DFT results

## F-terminated β-Ga$_2$O$_3$(010) (11.6 F/nm²), ligand transfer F* + CCl4 → Cl* + CFCl3, which hands Cl to a top Ga atom (originally bonded to 3 F and 2 O), 1.37 nm² surface cell
HSE06-D3(BJ)//r2SCAN+rVV10 results
remark: not checked against measurements; the surface is metastable, as it has a lower form
lowest bound-state energy found, referenced to the separated reactants: -1.16 eV

## MoOCl$_3$ on Mo(110) with 10.7 preadsorbed NH per nm², surface cell area 1.12 nm²
RPBE//rev-vdW-DF2 results
remark: the same calculation in rev-vdW-DF2 missed its lab check on clean surfaces; the layer rearranges into a higher form than its reference, and a lower one may exist; it may split as it lands
ΔE$_{ads}$ (negative for stable adsorption): -0.46 eV

## aminated monoclinic HfO$_2$(001) with 3.8 × 10¹⁴ cm⁻² bridging NH$_2$ and 3.8 × 10¹⁴ cm⁻² bridging OH, C atom (bonded to H, O and 2 C) of intact adsorbed iPrOH, areal coverage of 0.95 per square nanometer
r2SCAN ΔSCF on r2SCAN+rVV10 geometries results
remark: its lab check passed, but had no case like this; the surface is metastable, as it has a lower form
BE(C 1s) relative to E$_{vac}$ of the surface prior to adsorption (single-line experimental calibration): 291.75 eV

## AlN, Li$_\text{Al}$ center, charge 0, spin 1, about Cs symmetry, nucleus: N with 3 Al at 1.89 to 1.91 Å and 1 Li at 2.20 Å, with the most spin, mean of 2 alike
PBEsol on HSE06 geometries results
¹⁴N isotropic hyperfine coupling constant: 6.49 MHz
¹⁴N dipolar HFCC A$_{dip}$ (A∥ = A$_{iso}$ + 2A_dip): 12.5 MHz
e²Qq/h (¹⁴N): 3.80 MHz
spin density integrated over the atom's Voronoi cell: 0.551 electrons

## cubic ordered Mg$_{0.75}$Cd$_{0.25}$Te in P-43m, Ga$_\text{Cd}$ center, ordered alloy
DD-RSH-CAM results
remark: a charge may not be stable; this method missed its lab check on levels
luminescence band width at 300 K for capture of a hole by the defect with charge 0: 0.39 eV

## a single Co adatom at a close-packed step of fcc Co(100)
r2SCAN+rVV10 results
remark: this method missed its lab check on barriers
diffusion barrier for hops on the terrace above the step: 0.634 eV
hop barrier for an adatom attached at the step's foot, moving along the step: 0.347 eV
E$_{hop}$ for descent over the step (from the upper edge): 0.904 eV
Ehrlich–Schwöbel barrier via hopping (saddle-point energy at the step minus that on the terrace): 0.289 eV
energy barrier for an adatom at the upper step edge to descend by exchange with a step-edge atom: 0.737 eV
ΔE$_{ES}$ for the exchange mechanism, E$_{TS}$(descent) − E$_{TS}$(terrace): 0.123 eV

## gaseous Hf(NMe2)3(OSiH3), name: tris(dimethylamido)(siloxo)hafnium
B2GP-PLYP-D3(BJ)//ωB97X-D3(BJ) results
remark: not checked against measurements; the ion is at best metastable
EA_adiab: -0.62 eV
negative-ion vertical detachment energy: 0.72 eV

## orthorhombic NiAl$_3$ in Pnma, D0_11 (Fe3C-type), axes ordered c < a < b, [010] tensile loading, lateral stresses relaxed to zero
r2SCAN results
length of the most stretched Al–Al bond at 0% tensile strain: 2.824 Å
length of the most stretched Al–Al bond at 1% tensile strain: 2.861 Å
length of the most stretched Al–Al bond at 2.5% tensile strain: 2.921 Å
length of the most stretched Al–Al bond at 5% tensile strain: 3.029 Å
length of the most stretched Al–Al bond at 7.5% tensile strain: 3.171 Å
length of the most stretched Al–Al bond at 10% tensile strain: 3.319 Å

## Sr/Mo-codoped ZrO$_2$ in the antipolar Pbca phase, 6.25 cation% Sr and 6.25 cation% Mo, 0 GPa, Zr$_{28}$Sr$_2$Mo$_2$O$_{64}$ quasirandom supercell, single configuration
r2SCAN results
remark: not checked against measurements
relative energy with respect to the ferroelectric Pca2_1 phase: -2.3 meV per formula unit

## scission of surface-bound SiH(CH$_3$)$_3$ into surface-bound SiH(CH$_3$)$_2$ and CH$_3$ on Pt(111)
harmonic transition-state theory on RPBE//rev-vdW-DF2 results
remark: it probably has a faster way to split
log10 of the reverse rate constant in s⁻¹ at 300 °C, per site at unit coverages: -5.0
log10 of the reactive sticking coefficient at 300 °C: -17.8

## Ge(110), with one F on each top Ge atom, etch step (*Ge)GeF3 + F(g) → *Ge• + GeF4(g) (F• breaking the last Ge-Ge back bond; once the site has reacted with 2 F2), 1.36 nm² cell
rev-vdW-DF2//r2SCAN+rVV10 results
remark: r2SCAN+rVV10 missed its lab check on barriers; no saddle was found; other bonds change too; semilocal DFT tends to lower or remove radicals' barriers
max_(i<j) (E$_j$ − E$_i$) along the reaction path, including desorption: 0.36 eV

## aqueous cleavage of the Si-H bond of Si-H at a corner of a ten-atom cage cut from silicon and capped with H, as on a (111) face (a cluster model of silicon) by OH⁻ with N(CH3)4⁺, explicit solvation by 3 extra waters, 1 molar etchant in preassociated form, associative channel, distinct from the lowest channel identified
ωB97M-V/C-PCM//B3LYP-D4 results
remark: this method missed its lab check
maximum Gibbs energy rise from the reactants or any minimum to a later transition state at 25 °C: 78.8 kJ mol⁻¹

## threefold-coordinated Si with two O and one Si neighbours and an unpaired dangling bond, near the SiO$_2$/Si(110) interface, 1.4 Å into the amorphous SiO2 from interface 1, total charge 0, reaction: Si-H + HCl → Si-Cl + H2
r2SCAN results
remark: one path at one site in one model; the products have a lower arrangement; not checked against measurements
reverse energy barrier: 1.61 eV
reaction energy: -0.34 eV

## interstitially incorporated O$_2$ molecule in amorphous indium-zinc oxide (In:Zn molar ratio of 1:2), E$_F$ at the CBM, relative to O$_2$ gas
HSE06 results
remark: a learned potential made the glass; not checked against measurements, and a related check on crystals missed; without dispersion
site-to-site standard deviation of the formation energy E$_f$ in the 0 charge state (sites beside voids): 0.52 eV

## zinc-blende InP in F-43m, Mg on In's site next to N on P's site, charge -1, C3v symmetry, local vibrational mode: the 2nd highest of 4, 2-fold degenerate
r2SCAN results
change in harmonic vibrational frequency on ¹⁵N labelling of the ¹⁴N atom of the defect: -14.3 cm⁻¹

## C_O with added F near the a-HfO$_2$/a-InGaZnO$_4$ interface, 0.9 Å from interface 1 on the amorphous InGaZnO$_4$ side
HSE06 results
remark: one site in one model; includes a wider rearrangement of the stack; an unsure charge correction; not checked against measurements
energy required to remove the F atom to a free neutral atom at fixed defect charge +3: 4.61 eV
energy required to remove the F atom to a free atom, with the Fermi level at the CBM of amorphous InGaZnO$_4$: 4.13 eV